NiScGe in P6_3mc by DFT-PBEsol -> heat of formation -0.83 eV/atom
In2SnGeBi2 in Pm by DFT-PBEsol -> electronic density of states near the Fermi level (within about 0.4 eV) 0.532 states/eV per atom, max. Γ phonon freq. (computed cell) 113.7 cm⁻¹, enthalpy of mixing ΔH_mix from the I4mm end members InSnBi and InGeBi 14.54 meV/atom